{"compound": "freestanding anatase (I41/amd) TiO₂ (101) slab with 6 cation layers", "system": "p(2×1), clean surfaces, 1 Ge on Ti sites per 39 Å², dopants one cation layer below the surface", "method": "PBEsol on r2SCAN+rVV10 geometries", "remark": "the same calculation in r2SCAN+rVV10 missed its lab check", "segregation energy from the film's middle (negative if favorable) [eV per Ge]": -0.025}